compound	space group	system	functional	remark	result
single-atom Cl adsorbate on free-standing puckered SnS monolayer	-	-	HSE06	one charge is never the lowest in HSE06 (negative U); such values missed their lab check	charge-state transition level (0/+) referenced to the VBM 0.97 eV; charge-state transition level (0/+) under the CBM 1.26 eV; (+1/0) transition level referenced to vacuum -4.24 eV; charge-state transition level (-/0) referenced to the VBM 0.83 eV; charge-state transition level (-/0) under the CBM 1.40 eV; (0/-1) transition level referenced to vacuum -4.38 eV
reaction of NiCl2 with Si2H6 to form Ni(SiH3)Cl and SiH3Cl in the gas phase	-	-	ωB97X-D3(BJ)	-	d(Ni–Si) of the new bond in the first product 2.32 Å; Mayer bond order (MBO) of the newly formed Ni–Si bond in the first product 0.97; Hirshfeld charge of Ni in the first product 0.34 e; length of the new silicon–chlorine bond in the second reaction product 2.05 Å; Mayer bond order of the new Si-Cl bond in the second product 1.13; Hirshfeld partial charge q(Si) in the second product 0.34 e
a-SiO2 with 4.1 F atoms/nm²	-	etch step (*O)SiF3 + CH3F(g) → *OCH3 + SiF4(g) (CH3F breaking the last Si-O back bond; once the site has reacted with 1 HF), at the silicon atom originally bound to fluorine at 1.56, 1.57 and 1.57 Å and to oxygen at 1.61 Å, with the 1.61 Å bond being cleaved, 1.45 nm² slab model	transition-state theory on rev-vdW-DF2//r2SCAN+rVV10	r2SCAN+rVV10 missed its lab check on barriers; one patch of a glass that a learned potential made; one site of one small amorphous model; the surface is metastable, as it has a lower form	base-10 logarithm of the reaction rate in s⁻¹ per unoccupied site, starting from the gaseous reactant at 1 Torr and 25 °C -32.9; base-10 logarithm of the reaction rate in s⁻¹ per unoccupied site, starting from the gaseous reactant at 1 Torr and 250 °C -18.2; base-10 logarithm of the reaction rate in s⁻¹ per unoccupied site, starting from the gaseous reactant at 1 Torr and 600 °C -10.1; base-10 logarithm of the first-order rate constant in s⁻¹ for reaction of the adsorbed reactant at 25 °C -24.7
a 5-atom Ag cluster on bare Si(100), with buckled dimers (p(2×2))	-	lowest form found, unreacted with the surface	r2SCAN+rVV10	this method missed its lab check	energy per metal atom referenced to the bulk phase of the metal 0.21 eV; energy released per atom on forming the adsorbed cluster from free gas-phase atoms (positive if exothermic) 2.96 eV; fragmentation energy into adsorbed clusters of 3 and 2 atoms 0.37 eV
interstitial F atom just below the stepped (321) surface of molybdenum	-	F coverage of 1.8 atoms/nm², most favorable site at most 2.15 Å beneath the surface	rev-vdW-DF2	this method missed its lab check on pure metals; a host atom moved far off its site	F absorption energy relative to gas-phase HF − ½ H2 (negative = exothermic) 3.39 eV; energy relative to adsorbed F 5.35 eV
polar Pca2₁ HfO2 containing Mg on 6.25% of cation sites together with compensating O-site vacancies on 3.12% of O sites	-	coherently strained (111) film, 0% biaxial, disorder represented by one Hf30Mg2O62 quasirandom cell, single ferroelectric domain, 1-axis long, 3-axis parallel to the fluorite-referenced polarization	r2SCAN+rVV10	not checked against measurements	piezoelectric coefficient e33 -0.96 C m⁻²; piezoelectric coefficient e31 -0.92 C m⁻²; piezoelectric coefficient e32 -1.10 C m⁻²; piezoelectric coefficient e15 -0.05 C m⁻²; piezoelectric coefficient e24 0.61 C m⁻²
amorphous In-Ga oxide (In:Ga = 1:1)	-	In atom (neighbours O at 2.00, 2.04, 2.23 and 2.39 Å; H at 1.81 Å; nearest metal Ga at 3.26 Å; 1.63 Å from the defect) at an O vacancy holding one H (charge -1; as H on metal; the missing O was bonded to 3 In; nearest metals In at 1.6 Å, In at 2.1 Å, Ga at 3.1 Å, In at 3.5 Å and In at 3.6 Å)	LAK on r2SCAN geometries	such values missed their lab check, which had only other elements; a learned potential made the glass; it may ionize in a larger cell; metals trap two of the electrons, and in HSE06 such forms are almost never as stable as charge +1	¹¹⁵In quadrupolar coupling constant C_Q 337 MHz; η (EFG) 0.72
alpha-alumina	-	vacancy–F complex (V_O–F_O), lowest formation energy configuration for each q	HSE06	not checked against measurements	charge-state transition level (-/0) referenced to the VBM 7.08 eV; pressure derivative of the (0/-1) level position above the valence-band maximum 30 meV/GPa; pressure coefficient of EC − ε(0/-1) 22 meV/GPa
the gas-phase dissociation AlH(OSiMe3) → AlH + OSiMe3	-	-	CCSD(T)//ωB97X-D3(BJ)	not checked against measurements	bond strength (BDE, 0 K) 4.33 eV
tantalum (Ta)	Im-3m, cubic	uniaxial strain εzz, z ⊥ (100), εxx = εyy = εxy = 0	r²SCAN	not checked against measurements; approximate; only a few wavevectors were tested	Cauchy stress at the first lattice instability (elastic type) 28.8 GPa; relative elongation ΔL/L0 at the first loss of stability 18.7 %
aqueous-phase reaction of In(OH)2(OIn(OH)2(H2O))(H2O) with HCl to give InCl(OH)2(H2O) and In(OH)3(H2O)	-	1 M undissociated species in pure water, implicit solvent only	r2SCAN-D4/SMD//B3LYP-D4	checked against only a few measurements	ΔG of reaction (25 °C) -52.1 kJ/mol
a-InGaZnO4 (cooling rate 270 K/ps)	-	Ga atom (bonded to 4 O; 3.50 Å from the defect) at an O vacancy (charge +2; the missing O was bonded to 2 In and 1 Zn; nearest metals Zn at 2.0 Å, In at 2.0 Å, In at 2.6 Å, Ga at 3.1 Å and Ga at 3.2 Å)	r²SCAN	not checked against measurements; a learned potential made the glass; without the cell's charged background, about 0.2 eV higher per unit of positive charge; with the core hole its sign may differ	initial-state Ga 1s core-level shift (CLS) from the mean Ga binding energy in the defect-free film -0.03 eV; initial-state Ga 1s core-level shift (CLS) from the same atom's binding energy in the pristine structure 0.06 eV
tantalum nitride (TaN)	P-6m2, hexagonal	WC structure, sheared on the (0001) plane in the [2-1-10] direction, all other stresses zero	r²SCAN	-	ρv² of the slowest elastic wave under 14% shear strain 95.6 GPa
loss of one H atom from adsorbed CHCHCHCHCH to the Ni(111) surface, leaving CHCHCCHCH* and H*	-	-	rev-vdW-DF2	-	stretched C-H bond length in the TS geometry (bond breaking) 1.65 Å; imaginary frequency of the transition state (magnitude, rigid slab) 835 cm-1; net adsorbate charge at the transition state from Bader analysis -0.98 e; ΔE_ZPE‡ for the forward reaction -0.14 eV
hydrolytic cleavage of the silicon–nitrogen bond of the SiCN model compound Si(NH2)3-N(CH3)2 facilitated by aqueous H3PO4	-	associative pathway, 3 additional explicit waters, etchant concentration 1 mol/L	ωB97M-V/SMD//B3LYP-D4	this method missed its lab check	ΔG of the product complex vs. separated reactants (25 °C) -153.7 kJ/mol
an isolated pair of neutral Fe and Pb atoms	-	lowest electronic state found, relative to the separate atoms	scalar-relativistic r2SCAN	not checked against measurements; lacks spin-orbit coupling, which matters here	interaction energy ΔE_int at 1 Å 189.5 eV; interaction energy ΔE_int at 1.1 Å 123.6 eV; interaction energy ΔE_int at 1.2 Å 80.97 eV; interaction energy ΔE_int at 1.3 Å 52.63 eV; interaction energy ΔE_int at 1.4 Å 34.25 eV; interaction energy ΔE_int at 1.5 Å 21.64 eV
the gas-phase dissociation Sn(NCO)4⁺ → Sn(NCO)3⁺ + NCO	-	-	ωB97M-V//ωB97X-D3(BJ)	not checked against measurements	ΔE_diss(0 K) 1.26 eV
the reaction COOH* → CO2* + H* on Si-terminated hexagonal MoSi2(10-11)	-	-	harmonic transition-state theory on rev-vdW-DF2	this method missed its lab check on barriers; the surface itself rearranges	log10 of the forward rate coefficient in s⁻¹ at 200 °C 5.1; log10 of the forward rate coefficient in s⁻¹ at 300 °C 6.5; log10 of the forward rate coefficient in s⁻¹ at 400 °C 7.5
the gas-phase dissociative electron attachment e⁻ + YFCl2 → YFCl + Cl⁻	-	-	ωB97M-V//ωB97X-D3(BJ)	not checked against measurements	minimum energy thermochemically required for the reaction at 0 K 1.75 eV
two-atom system of uncharged H and Ag in free space	-	lowest-lying state found, measured from the free-atom dissociation limit	scalar-relativistic MP2	not checked against measurements	interaction energy ΔE_int at 1.2 Å -0.519 eV; interaction energy ΔE_int at 1.3 Å -1.502 eV
otherwise clean AlN(11-20)	-	reaction NH2* → NH* + H* (decomposition of an adsorbed fragment; the group's H moves to a surface N atom that is three or more bonds from its site, and its N atom bonds to a surface Al atom that is two bonds from its site) at two bonded surface atoms (Al-NH2 and N-H), calculated in a cell of 1.07 square nanometers	HSE06-D3(BJ)//r2SCAN+rVV10	its k-points omit Γ, so the gap may be too wide	theoretical thin-slab Eg including surface states prior to reaction 3.79 eV; energy of the slab's highest occupied state with respect to vacuum prior to reaction -5.83 eV; pre-reaction slab LUMO (vs. vacuum) -2.04 eV; theoretical energy gap of the thin slab including surface states at the reaction's saddle point 3.56 eV; theoretical E_gap (thin slab, incl. surface states, products adsorbed) 3.57 eV
the reaction SiCl3F* → SiCl2F* + Cl* on Si-terminated C54-TiSi2(111)	-	-	rev-vdW-DF2	this method missed its lab check	ETS − EIS, with the adsorbed reactant as initial state 0.70 eV; transition-state energy relative to the gas-phase reactant 0.33 eV
gas-phase reaction InCl2(NHiPr) → InCl2(NH2) + propene	-	-	transition-state theory on PBE0-D3(BJ)	not checked against measurements	log10 of the first-order rate coefficient at the high-pressure limit, in s⁻¹, at 200 °C -14.7; log10 of the first-order rate coefficient at the high-pressure limit, in s⁻¹, at 300 °C -9.8; log10 of the first-order rate coefficient at the high-pressure limit, in s⁻¹, at 400 °C -6.3
amorphous In-Ga-Zn oxide (In:Ga:Zn = 1:3:2)	-	O atom (bonded to 1 Ga and 3 Zn; 3.24 Å from the defect) at an O vacancy holding one H (charge -1; as H on metal; the missing O was bonded to 1 In, 1 Ga and 2 Zn; nearest metals Zn at 1.4 Å, Ga at 1.6 Å, Zn at 2.3 Å, In at 2.4 Å and Ga at 3.4 Å)	r²SCAN	not checked against measurements; a learned potential made the glass; it may ionize in a larger cell; metals trap two of the electrons, and in HSE06 such forms are almost never as stable as charge +1; without the cell's charged background, about 0.2 eV higher per unit of positive charge; with the core hole its sign may differ	initial-state O 1s core-level shift (CLS) from the mean O binding energy in the defect-free film 0.61 eV; initial-state O 1s core-level shift (CLS) from the same atom's binding energy in the pristine structure 0.02 eV
zinc oxide (ZnO)	-	As substitutional on O (As_O), charge +1, spin 1, about C1 symmetry, nucleus: O with 4 Zn at 1.94 to 2.00 Å, 3.2 Å from the atom with the most spin	HSE06	-	local p-channel spin population (PAW-sphere projection) 0.061 electrons
baddeleyite (zirconia)	-	Os substitutional on Zr (Os_Zr), net spin moment: 0 μB for charge -2, 1 μB for charge -3, metastable defect configuration for charge -2	DD-r2SCAN	a lower electronic state was found; one charge is never the lowest (negative U); one vibration describes it poorly; the host also self-traps holes; from an extrapolated curve; such barriers missed their lab check, and real ones can be far lower	non-radiative hole-capture barrier by Marcus theory, starting from charge state -3 0.61 eV
clean W(110)	-	bis(ethylcyclopentadienyl)ruthenium adsorbed on a full inhibitor layer of trimethoxy(propyl)silane (bound by Si(nPr)(OMe)3 → SiC5H13O2* + CH2O* + ½ H2; 2.0 per nm²), cell footprint 1.48 nm²	transition-state theory on r2SCAN+rVV10	not checked against measurements; with estimated vibrations	Ea(molecular desorption, 250 °C) in the Arrhenius rate law 0.92 eV; log10 of the desorption prefactor of the molecularly adsorbed species in s⁻¹ at 250 °C 18.2; base-10 logarithm of the rate constant for desorption of the intact molecule in s⁻¹ at 150 °C 7.3; base-10 logarithm of the rate constant for desorption of the intact molecule in s⁻¹ at 250 °C 9.4; base-10 logarithm of the rate constant for desorption of the intact molecule in s⁻¹ at 350 °C 10.8
reaction Ru(CH2CHCH2)2(cod)* + O* → Ru(cyclo[CCH2CH2CHCHCH2CH2CH])(CH2CHCH2)2* + OH* on Ru(0001)	-	cod: 1,5-cyclooctadiene	harmonic transition-state theory on r2SCAN+rVV10//rev-vdW-DF2	the same calculation in rev-vdW-DF2 missed its lab check on barriers	base-10 logarithm of the per-site forward rate constant in s⁻¹ at 200 °C and unit coverages -1.0; base-10 logarithm of the per-site forward rate constant in s⁻¹ at 300 °C and unit coverages 1.5; base-10 logarithm of the per-site forward rate constant in s⁻¹ at 400 °C and unit coverages 3.2; base-10 logarithm of the per-site reverse rate constant in s⁻¹ at 300 °C and unit coverages -17.6
β-Ga2O3	C2/m	In on Ga's site next to interstitial H, charge +1, at a 6-fold site of Ga, C1 symmetry	r²SCAN	-	H–O bond length at the defect (80-site supercell, single k-point) 0.997 Å; d(H···O) to the closest acceptor faced by the defect H (80-site supercell, 1 k-point) 1.728 Å; total spin magnetic moment 0 μB
SiH2F adsorbed on Si-terminated CoSi2(111)	-	-	r2SCAN+rVV10//rev-vdW-DF2	the same calculation in rev-vdW-DF2 missed its lab check	energy of formation from HF(g), SiH4(g) and H2(g) -2.19 eV
gaseous GaCpCl2⁺	-	doublet, rearranged, cation of: dichloro(cyclopentadienyl)gallium	ωB97X-D3(BJ)	-	zero-point vibrational energy 2.337 eV
Ru4 on S-deficient monolayer MoS2 (freestanding, one S vacancy per 16 top S sites)	-	unreacted adsorbed state	rev-vdW-DF2	the same calculation in r2SCAN+rVV10 missed its lab check; rests on an intact structure that is metastable against reacting with the surface	energy of the heaped or upright form less the flat-lying form -0.52 eV